Simulation summary

1. bcc W Σ5 (310)[001] symmetrical tilt grain boundary containing Ti, taking the place of tungsten atoms, 3.15 solute atoms per square nanometre: r²SCAN (remark: the solute's site lies off the boundary plane) minimum Ti-W distance 2.56 Å, Bader partial charge on the Ti solute 1.21 e, expansion normal to the boundary relative to the clean boundary -0.02 Å